DFT results

α-Al2O3 [R-3c], N_O-Ca_Al, charge -1, spin 1/2, about C1 symmetry, nucleus: Al with 5 O at 1.88 to 1.97 Å and 1 N at 1.96 Å, 1.96 Å from the atom with the most spin
functional: PBEsol on HSE06 geometries
quadrupole coupling constant CQ(²⁷Al): -5.46 MHz
net spin within the atom's Voronoi cell: -0.001 electrons

AlN, Hf_Al-Hf_Al, charge 0, spin 1, about Cs symmetry, nucleus: Al with 4 N at 1.84 to 1.90 Å, 3.19 Å from the atom with the most spin, mean of 2 alike
functional: PBEsol on HSE06 geometries
remark: the ground state is unsure
quadrupole coupling constant CQ(²⁷Al): 2.77 MHz
net spin within the atom's Voronoi cell: 0.013 electrons